Simulation summary

formula & space group & system & method & remark & result \\
\hline
monoclinic HfO2 & P21/c & Zr migration by the vacancy mechanism, path: the lowest for long-range travel along one line, on Hf's site, paired with a vacancy of Hf, charge -4 & r²SCAN & a rival form or path lies close; not checked against measurements & energy barrier to migration with the cell volume changed hydrostatically by -1.5% 3.068 eV; activation energy for migration under -2% biaxial strain in the (001) plane 3.075 eV; activation energy for migration under +2% biaxial strain in the (001) plane 3.069 eV; migration energy at -1% strain under uniaxial stress along [100] 3.146 eV; migration energy at +1% strain under uniaxial stress along [100] 3.139 eV \\
θ-Al2O3 & C2/m & interstitial germanium (Ge_{i}) diffusion, path: the lowest for long-range travel along one line, charge 0 & r²SCAN & not checked against measurements & energy barrier to migration with the cell volume changed hydrostatically by -1.5% 0.372 eV; energy barrier to migration with the cell volume changed hydrostatically by +1.5% 0.425 eV; activation energy for migration under -2% biaxial strain in the (001) plane 0.425 eV; activation energy for migration under +2% biaxial strain in the (001) plane 0.314 eV; migration energy at -1% strain under uniaxial stress along [100] 0.440 eV; migration energy at +1% strain under uniaxial stress along [100] 0.355 eV \\
diamond-cubic Ge & Fd-3m & interstitial bromine (Br_{i}) diffusion, path: the lowest for long-range travel, charge +1 & r²SCAN & this method missed its lab check & energy barrier to migration with the cell volume changed hydrostatically by -1.5% 1.545 eV; energy barrier to migration with the cell volume changed hydrostatically by +1.5% 1.481 eV; E_m at -2% biaxial (001) in-plane strain, most favourable orientation 1.419 eV; E_m at +2% biaxial (001) in-plane strain, most favourable orientation 1.381 eV; activation energy for migration in the most favorable orientation, uniaxially stressed along [110] to -1% strain 1.540 eV; activation energy for migration in the most favorable orientation, uniaxially stressed along [110] to +1% strain 1.527 eV \\
anatase TiO2 & - & interstitial chlorine (Cl_{i}) diffusion, path: the lowest for long-range travel within one plane, charge +1 & r²SCAN & a rival form or path lies close; not checked against measurements & energy barrier to migration with the cell volume changed hydrostatically by -1.5% 1.180 eV; energy barrier to migration with the cell volume changed hydrostatically by +1.5% 1.024 eV; activation energy for migration under +2% biaxial strain in the (001) plane 1.096 eV; activation energy for migration in the most favorable orientation, uniaxially stressed along [100] to -1% strain 1.030 eV; activation energy for migration in the most favorable orientation, uniaxially stressed along [100] to +1% strain 1.037 eV \\
4H-SiC & - & carbon-vacancy-assisted migration of carbon-site boron, path: the lowest for long-range travel within one plane, charge +1 & r²SCAN & a rival form or path lies close; not checked against measurements & energy barrier to migration with the cell volume changed hydrostatically by -1.5% 5.420 eV; energy barrier to migration with the cell volume changed hydrostatically by +1.5% 5.311 eV; activation energy for migration under -2% biaxial strain in the (001) plane 5.522 eV; activation energy for migration under +2% biaxial strain in the (001) plane 5.199 eV; activation energy for migration in the most favorable orientation, uniaxially stressed along [100] to -1% strain 5.242 eV; activation energy for migration in the most favorable orientation, uniaxially stressed along [100] to +1% strain 5.197 eV \\
bixbyite In2O3 & - & interstitial cobalt (Co_{i}) diffusion, path: the lowest for long-range travel, charge +2 & r²SCAN & a rival form or path lies close; the supercell may bias an open shell's anisotropy; a doubtful electronic state; not checked against measurements & energy barrier to migration with the cell volume changed hydrostatically by -1.5% 0.819 eV; energy barrier to migration with the cell volume changed hydrostatically by +1.5% 0.630 eV; E_m at -2% biaxial (001) in-plane strain, most favourable orientation 0.826 eV; activation energy for migration in the most favorable orientation, uniaxially stressed along [110] to -1% strain 0.697 eV; activation energy for migration in the most favorable orientation, uniaxially stressed along [110] to +1% strain 0.661 eV \\
monoclinic ZrO2 & P21/c & Al migration by the interstitial mechanism, path: the lowest for long-range travel within one plane, charge +3 & r²SCAN & not checked against measurements & energy barrier to migration with the cell volume changed hydrostatically by -1.5% 2.206 eV; energy barrier to migration with the cell volume changed hydrostatically by +1.5% 2.283 eV; activation energy for migration under +2% biaxial strain in the (001) plane 2.054 eV; migration energy at -1% strain under uniaxial stress along [100] 2.167 eV; migration energy at +1% strain under uniaxial stress along [100] 2.348 eV \\
wurtzite GaN & - & gallium-vacancy-assisted migration of gallium-site calcium, path: the lowest for long-range travel within one plane, charge -4 & r²SCAN & the pair may not be bound; a rival form or path lies close; not checked against measurements & energy barrier to migration with the cell volume changed hydrostatically by -1.5% 2.114 eV; energy barrier to migration with the cell volume changed hydrostatically by +1.5% 2.213 eV; activation energy for migration under -2% biaxial strain in the (001) plane 2.084 eV; activation energy for migration under +2% biaxial strain in the (001) plane 2.227 eV; activation energy for migration in the most favorable orientation, uniaxially stressed along [100] to -1% strain 2.047 eV; activation energy for migration in the most favorable orientation, uniaxially stressed along [100] to +1% strain 2.101 eV \\